Calculated properties

## HfZrO4 [Pc], interstitial N, net spin 0 μB at charge +5 and 1 μB at charge +4, in a metastable form at charge +5
hybrid DFT (HSE06) results
remark: a lower electronic state was found; one charge is never the lowest (negative U); an unsure charge correction; a lower structure may be missing; such energies were too low in their lab check
vertical emission energy for radiative capture of an electron by the defect in charge state +5: 3.73 eV

## TS4 for the aqueous cleavage of the Zr-O bond in the Zr(OH)3-OZr(OH)3 cluster model of ZrO2 by HF, 6 further explicit waters, etchant at 1 mol/L, a path on which the metal first binds the new group; at this point: Zr-O breaks
ωB97M-V/SMD//B3LYP-D4 results
remark: the vibrations don't confirm a saddle
Wiberg bond index (WBI) for the Zr-O bond to the departing group: 0.04
IAO partial charge of the central Zr: 1.82 e
leaving O atom charge (IAO): -0.72 e

## TaN [Fm-3m], free-standing 0.99 nm diameter [100] nanowire, 32 atoms per repeat, as Ta16N16
DFT (r2SCAN) results
remark: magnetic here, unlike the bulk, perhaps spuriously; functionals differ widely on its moments
N(EF): 0.343 states/(eV atom)

## Si–Cl bond cleavage by F⁻ in Si(SiH3)3–Cl (a cluster model of halogen-etched silicon) in aqueous solution, explicit solvation by 6 further H2O, 1 mol dm⁻³ etchant, by an associative mechanism
LC-ωPBE-D3(BJ)/SMD//B3LYP-D4 results
remark: this method missed its lab check; the change with temperature is unreliable; rough, as its top isn't a saddle
log10 k (Eyring, per bond, k in s⁻¹, 80 °C, 1 M etchant): 7.6